First-principles data

crystal & space group & case & method & remark & result \\
\hline
CdSSe$_2$Zn$_2$(11$\bar{2}$0) slab & P3m1, No. 156 & slab thickness = 10.1 Å & GGA-PBEsol & - & mean nearest-neighbor separation 2.378 Å; height difference between the highest and lowest nuclei in the film 8.518 Å; smallest interatomic separation 2.247 Å \\
N$_3$Ta$_2$V & P$\bar{6}$, No. 174 & substitutional Hf on the Ta site (Hf$_{Ta}$) (6-fold site), 8.33% Hf doping & r2SCAN meta-GGA & - & a 5.120 Å; lattice constant c 2.845 Å; mean dopant-site bond length (CN = 6) 2.177 Å; ΔV/V (per-atom volumes) 0.465 % \\
As$_3$Ga$_2$In$_2$Sb & R3m, No. 160 & substitutional Fe on the Ga site (Fe$_{Ga}$) (site 2 of 2), 1 out of 8 & GGA-PBEsol & doubtful: the moment doesn't fit the electron count, so bands are partly filled on this k-mesh & total spin magnetic moment of the cell 3.297 μB; highest spin moment of any atom 2.794 μB \\
As$_2$CaGa$_2$(11$\bar{2}$0) slab & R$\bar{3}$m, No. 166 & slab thickness = 8.1 Å & GGA-PBE & - & surface formation energy 0.68 J/m2 \\